Calculated properties

With GGA-PBEsol, we obtain for InAl$_{2}$BN$_{4}$ in P$\bar{4}$2m (at 2.5 GPa) (remark: without LO-TO splitting) a top optical phonon of 740 cm-1.

With r2SCAN meta-GGA, we obtain for MgCd$_{2}$Hg$_{2}$Se$_{5}$ in Imm2 an energy of formation of -0.70 eV/atom.

With GGA-PBEsol, we obtain for Li$_{2}$CuAs in F$\bar{4}$3m a hole mass (harmonic mean over directions) of 0.131 m_e, a shear modulus (Hill average) of 45.44 GPa, a Young's modulus (Hill average) of 111.8 GPa, an elastic constant C11 of 97.24 GPa and an elastic constant C12 of 54.97 GPa.

With r2SCAN+D4+SOC, we obtain for Bi$_{4}$S$_{4}$Br$_{2}$ICl in Fmm2 (remark: doubtful) a mean electron mass of 0.30 m_e.

With HSE06 hybrid DFT, we obtain for ScRh$_{2}$Cu in P4/mmm an energy of formation of -0.65 eV/atom.

Calculations on FePdPt$_{2}$ in P4/mmm (+0.75% uniaxial strain along [110]) with GGA-PBEsol yield a net moment of 1.06 μB/atom.

Calculations on Mg2CdO3 in P4/nmm with HSE06 hybrid DFT (remark: doubtful: it includes the strain energy of another functional's geometry) yield an energy of formation of -2.16 eV/atom.

Calculations on Ti$_{5}$Cr in Cmmm with GGA-PBEsol yield a bulk modulus of 129 GPa.

With r2SCAN meta-GGA, we obtain for Ca$_{3}$Ga$_{2}$O$_{6}$ in I4/mmm a lowest optical phonon at the zone centre (negative if imaginary) of 90.16 cm⁻¹, a mean electronic relative permittivity of 3.718, a long-wavelength refractive index (mean over directions) of 1.928 and a birefringence (extraordinary less ordinary index) of -0.046.

Calculations on MgIn$_{2}$SeS$_{2}$Te in P1 (on the lattice of MgGa2SeS2Te) with r2SCAN meta-GGA yield a lowest optical phonon at the zone centre (negative if imaginary) of 62.90 cm⁻¹, a mean electronic relative permittivity of 6.383 and a long-wavelength refractive index (mean over directions) of 2.526.

Calculations on NiWS$_{4}$ in P2/c with r2SCAN meta-GGA yield a volume of 16.6 Å³/atom.

With HSE06 hybrid DFT, we obtain for A15 Cr$_{3}$Pt a density of states within about 0.2 eV of the Fermi level of 1.005 states/eV per atom.

With DFT-LDA, we obtain for SrMg$_{2}$As$_{2}$ in P$\bar{3}$m1 a volume of 23.9 Å³/atom.

With rVV10, we obtain for InGa$_{2}$Te$_{2}$Se in Cm (+3% biaxial strain in the (001) plane, other dimensions held) a lowest optical phonon at the zone centre (negative if imaginary) of 32.92 cm⁻¹.

Calculations on AgBiSBr$_{2}$ in Cmcm with GGA-PBEsol yield an elastic Debye temperature of 183.4 K.

With GGA-PBEsol, we obtain for HfRhP in P$\bar{6}$2m a volume of 14.8 Å³/atom.